crystal & space group & system & theory & remark & result \\
\hline
Si(100)-(2×1) with one OH and one H coadsorbed on each dimer in a non-alternating arrangement along the row & - & O atom (in OH; bonded to H, and to Si of the surface; accepting an H bond from O) of reacted H2O2 (split into 2 × OH (on Si)), coverage 0.85 per nm² & r2SCAN ΔSCF on r2SCAN+rVV10 geometries & other products may be lower & O 1s BE (vs. E_vac of the adsorbate-free surface, one-point calibration to experiment) 537.26 eV \\
gaseous SbHMe2 & - & name: hydridodimethylantimony & ωB97M-V without VV10//ωB97X-D3(BJ) & not checked against measurements & orientationally averaged static electronic polarizability 10.7 Å3 \\
a free-standing (10-10) film of 12 cation layers cut from α (corundum, R-3c) Al2O3 & - & indexed on a 4.8 × 4.8 × 13.0 Å cell, with 3 HCl taken up on each face per 62 Å² cell & r2SCAN+rVV10 & not checked against measurements; sensitive to the arrangement of H & absolute difference in E_vac between the top and bottom surfaces 0.00 eV \\
zinc blende GaN with Zn on 4.17% of the cation sites and Si on 4.17% of the cation sites & - & stress-free, one quasi-random Ga44Zn2Si2N48 cell & HSE06 on r2SCAN+rVV10 geometries & not checked against measurements & VBM relative to wurtzite, aligned at the anions 0.36 eV; CBM offset from the wurtzite phase with alignment at the anions -0.19 eV \\
the reaction Co(tmeda)Cl2* + SiCl3* → Co(tmeda)Cl* + SiCl4* on Si-terminated CoSi2(111) & - & tmeda: tetramethylethylenediamine & harmonic transition-state theory on optB88-vdW//rev-vdW-DF2 & the same calculation in rev-vdW-DF2 missed its lab check on barriers; close to its periodic image, so may depend on the cell's size; further bonds break past the saddle & log10 of the forward rate constant in s⁻¹ at 200 °C, per site at unit coverages 9.4; log10 of the forward rate constant in s⁻¹ at 300 °C, per site at unit coverages 9.7; log10 of the forward rate constant in s⁻¹ at 400 °C, per site at unit coverages 9.9; log10 of the reverse reaction rate per site in s⁻¹ at unit coverages and 300 °C 11.7 \\
gaseous TiOBr⁺ & - & singlet, cation of: bromooxotitanium & ωB97X-D3(BJ) & - & titanium–oxygen distance 1.544 Å; titanium–bromine distance 2.271 Å; θ(Br–Ti–O) 110 degrees \\
monoclinic Ga2O3 & - & Ag-on-Ga substitution, on the Ga site with 6 O neighbours at a mean 2.00 Å, net spin 1 μB at charge -1 and 0 μB at charge -2 & HISS + one-dimensional multiphonon theory with HSE06 coupling & depends on where the coupling is taken; such values missed their lab check badly, and real capture can be far faster & direct multiphonon electron capture cross-section at 300 K, charge state -1 6.6e-17 cm² \\
(110) surface of molybdenum with one adatom & - & reaction Mo* + 2 Hacac(g) → Mo(acac)2(g) + H2(g) at the added Mo atom (originally bonded to 4 Mo), 1.75 nm² cell & RPBE//r2SCAN+rVV10 & not checked against measurements & overall reaction energy, normalized per atom removed 0.84 eV \\
bare Cu(111) slab & - & full inhibitor layer of 1,3-dimethylimidazol-2-ylidene (bound by IMe → C5H7N2* + ½ H2), 1.48 nm² cell, 3.4 molecules per nm² & r2SCAN+rVV10 & - & mean surface-adsorbate C-Cu bond length 1.99 Å; average Bader charge on each molecule's largest adsorbed fragment -0.36 e; change in cell dipole moment relative to the uninhibited surface, positive with the positive end outward 2.59 e Å \\
InGaZnO4 in a low-density amorphous state at 5.24 g/cm³ & - & O atom (bonded to 1 In and 2 Zn; to 1 In and 3 Zn without the defect; 3.65 Å from the defect) at interstitial H (charge +1; as a hydroxyl; nearest metals Zn at 2.7 Å, Zn at 2.7 Å, Zn at 2.7 Å, Zn at 3.5 Å and In at 3.8 Å) & HSE06 on r2SCAN geometries & such values missed their lab check; a learned potential made the glass & ¹⁷O quadrupole coupling constant (C_Q) 4.28 MHz \\
gas-phase dissociative electron attachment e⁻ + AlPhCl2 → AlPhCl⁻ + Cl & - & - & PBE0-D3(BJ)//ωB97X-D3(BJ) & not checked against measurements & thermodynamic energy threshold E_thr at 0 K 3.34 eV \\
the reaction RhCl2* → RhCl* + Cl* on Rh(111) & - & - & harmonic transition-state theory on r2SCAN+rVV10//rev-vdW-DF2 & the same calculation in rev-vdW-DF2 missed its lab check on barriers; the slab's lower magnetic state isn't used & log10 of the forward rate constant in s⁻¹ at 200 °C 9.2; log10 of the forward rate constant in s⁻¹ at 300 °C 9.8; log10 of the forward rate constant in s⁻¹ at 400 °C 10.2; log10 of the reverse reaction rate per site in s⁻¹ at unit coverages and 300 °C 11.3 \\
amorphous Ga-Zn oxide (Ga:Zn = 2:1) & - & O atom (bonded to 2 Ga and 1 Zn at 1.84 to 1.95 Å), defect-free, quenched sample 2 & r2SCAN meta-GGA & such values missed their lab check; a learned potential made the glass & ¹⁷O quadrupole coupling constant (C_Q) 4.46 MHz; EFG tensor asymmetry 0.66 \\
beryllium-doped cubic rocksalt Al0.67Sc0.33N (18.8% of cation sites) with a compensating nitrogen deficiency of 6.25% of the N sites & - & stress-free, one quasi-random Al23Sc16Be9N45 cell & HSE06 on r2SCAN+rVV10 geometries & this method missed its lab check & calculated band-gap energy (counting any defect levels) 2.41 eV \\
wz-GaN:Mg,Ti with 12.5% Mg and 12.5% Ti as percentages of all cation sites & - & stress-free, one quasi-random Ga36Mg6Ti6N48 cell & r2SCAN+rVV10 & - & mean Z*⊥(Ga), perpendicular to c 2.70 e; average Born effective charge of Ga, ∥ c 2.82 e; mean Z*⊥(Ti), perpendicular to c 3.47 e; average Born effective charge of Ti, ∥ c 3.81 e; mean Z*⊥(Mg), perpendicular to c 1.89 e; average Born effective charge of Mg, ∥ c 2.10 e \\
pair of neutral Co and Sb atoms in vacuum & - & lowest electronic state found & scalar-relativistic r2SCAN & - & HOMO energy at 2.2 Å -4.93 eV \\
initially unpassivated aluminum (100) surface with hydrogen adsorbed to an areal density of 3.1 atoms/nm² & - & removal of one surface atom as Al(g), 1.27 nm² cell & r2SCAN+rVV10 & not checked against measurements; an upper bound & lowest-energy removal cost among the sites examined, any ligands taken off the surface 4.44 eV \\
a 4-layer stack of WS2 in AbA BcB CaC AbA stacking & - & sites lettered from the bottom, anions in capitals, doped by two symmetric gates, carriers at 300 K, atoms held fixed & rev-vdW-DF2 with spin-orbit coupling & not checked against measurements & fraction of free carriers localised on layer 3 from the bottom at a hole concentration of 1×10¹³ cm⁻² 0.45; fraction of free carriers localised on layer 4 from the bottom at a hole concentration of 1×10¹³ cm⁻² 0.20; fraction of free carriers localised on layer 1 from the bottom at a hole concentration of 0.3×10¹³ cm⁻² 0.05; fraction of free carriers localised on layer 2 from the bottom at a hole concentration of 0.3×10¹³ cm⁻² 0.28; fraction of free carriers localised on layer 3 from the bottom at a hole concentration of 0.3×10¹³ cm⁻² 0.48; fraction of free carriers localised on layer 4 from the bottom at a hole concentration of 0.3×10¹³ cm⁻² 0.20 \\
2H-AlN & - & vanadium interstitial defect, in the lowest form on its migration path & DFT (PBEsol) & depends on the cell's size; a rival form or path lies close; not checked against measurements & relaxation volume of the defect with charge +2, electron chemical potential at the VBM 10.2 Å3; relaxation volume in charge state +2 with the Fermi level at the conduction band minimum 23.4 Å3 \\
sinoite (Si2ON2) & - & K-on-Si substitution, with the pure elements as reservoirs & r2SCAN with HSE06 band edges & not converged with the cell's size; not checked against measurements & formation energy (EF = Eg/2) 8.45 eV; stable charge state q at midgap EF -2 e \\
fifth intermediate in the aqueous cleavage of the Ge-O bond of Ge(OH)2F-OGe(OH)3 (a cluster model of GeO2) by HF & - & 3 further explicit waters, etchant at 1 mol/L, associative path; at this point: adduct & ωB97M-V/SMD//B3LYP-D4 & - & bond order (Wiberg) of the Ge–O linkage to the departing fragment 0.36; intrinsic atomic orbital (IAO) charge on the Ge center 1.78 e; IAO charge on the leaving O -0.79 e \\
Cu3Pd & #221 & (111) CSF, with a shift of 1/6[11-2] & r2SCAN meta-GGA & rough & dilatation normal to the fault plane 0.02 Å \\
wz-Al0.67Sc0.33N:Zn,Si with 2.08% Zn and 2.08% Si as percentages of all cation sites & - & stress-free, one quasi-random Al30Sc16SiZnN48 cell & r2SCAN meta-GGA & the same calculation in HSE06 missed its lab check & calculated band-gap energy (counting any defect levels) 3.56 eV \\
Al(C2H5)Cl2* dissociation into AlCl2* and C2H5* on the Al/Ni-terminated NiAl(110) surface & - & - & optB88-vdW//rev-vdW-DF2 & the same calculation in rev-vdW-DF2 missed its lab check & barrier height from the adsorbed reactant to the transition state 0.70 eV; transition-state energy referenced to the vapor-phase reactant -1.00 eV \\
methylated amorphous SiO2 (a model of SiOCH), with 2.8 Si-CH3 and 1.4 OH per nm², carrying the product of O-H* + Ru(C6H6)(chd) → O-Ru(C6H6)(chd·H)* & - & reaction Ru(C6H6)(chd·H)* + H2 → RuH(C6H6)(chd·H)* + H* (with that H on an atom that held the fragment), 1.45 nm² cell, gas at 10 Pa & transition-state theory on r2SCAN+rVV10 & not checked against measurements; a lower path may exist; one patch of a glass that a learned potential made; the slab may have a lower form; with estimated vibrations & log10 of the pre-exponential factor for the reaction from the adsorbed state in s⁻¹ at 250 °C 10.8; log10 of the first-order rate constant for reaction of the adsorbed species, in s⁻¹, at 250 °C -1.7 \\
pair of neutral Co and Br atoms in vacuum & - & lowest electronic state found, spin-unrestricted & scalar-relativistic r2SCAN & - & Nα − Nβ at R = 1.2 Å 2; Nα − Nβ at R = 1.3 Å 2; Nα − Nβ at R = 1.4 Å 2; Nα − Nβ at R = 1.5 Å 2; Nα − Nβ at R = 1.6 Å 2; Nα − Nβ at R = 1.8 Å 2 \\
bare Ru(0001) slab & - & reaction Hf(MeCp)2Me(OMe) → C14H19HfO* + H* (by C-H scission; Hf(MeCp)2Me(OMe) = methoxo(methyl)bis(methylcyclopentadienyl)hafnium) at a full inhibitor layer of acetic acid (bound by AcOH → C2H3O2* + ½ H2; 7.6 per nm²), 1.57 nm² cell, gas at 10 Pa & transition-state theory on rev-vdW-DF2//r2SCAN+rVV10 & not checked against measurements; from a constrained structure, not a true saddle; the final products' energy is unknown; the inhibitors move aside, over an unknown barrier; with estimated vibrations & log10 of the net turnover frequency in s⁻¹ at 150 °C, neglecting competing reactions -50.8; log10 of the net turnover frequency in s⁻¹ at 250 °C, neglecting competing reactions -42.0; log10 of the net turnover frequency in s⁻¹ at 350 °C, neglecting competing reactions -35.9 \\
CH2NH adsorbed on Co(0001) & - & - & detailed balance with unit sticking on RPBE//rev-vdW-DF2 & the same calculation in rev-vdW-DF2 missed its lab check on binding energies & log10 of the rate constant for desorption in s⁻¹ at 200 °C 12.0; log10 of the rate constant for desorption in s⁻¹ at 300 °C 12.9; log10 of the rate constant for desorption in s⁻¹ at 400 °C 13.6 \\
o-Hf0.5Zr0.5O2(100)/a-SiO2 heterostructure & - & Hf atom (bonded to 8 O at 2.07 to 2.51 Å; 1.1 Å into the orthorhombic Hf0.5Zr0.5O2 from the interface) in a stack & r2SCAN ΔSCF on HSE06 geometries & atoms' shifts narrowly missed their lab check; one small model of the interface; the alloy is an ordered stand-in; the frozen core made Hf's shifts 21% too large in test molecules & Hf 4f CLS (ref. mean BE inside o-Hf0.5Zr0.5O2) 0.39 eV \\
the aqueous cleavage of the B-O bond of [BF3-OH]⁻ by HF & - & 3 further explicit waters, etchant at 1 mol/L, direct path with no adduct & ωB97M-V/SMD//B3LYP-D4 & this method missed its lab check & reactant-complex free energy at 25 °C, referenced to the free reactants 14.9 kJ mol⁻¹; Gibbs free energy of the transition state (B–F formation, B–O cleavage) relative to the separated reactants at 25 °C 106.6 kJ mol⁻¹; Gibbs free energy of the product complex relative to the separated reactants at 25 °C -7.0 kJ mol⁻¹ \\
the gas-phase dissociative ionization e⁻ + TiOBr → TiBr⁺ + O + 2 e⁻ & - & - & PBE0-D3(BJ)//ωB97X-D3(BJ) & not checked against measurements & thermodynamic energy threshold E_thr at 0 K 13.80 eV \\
amorphous In-Ga-Zn oxide (In:Ga:Zn = 2:1:1) & - & Ga atom (bonded to 5 O at 1.88 to 2.02 Å), defect-free, quenched sample 4 & r2SCAN with semicore states & such values missed their lab check; a learned potential made the glass & ⁷¹Ga quadrupolar coupling constant C_Q 16.9 MHz \\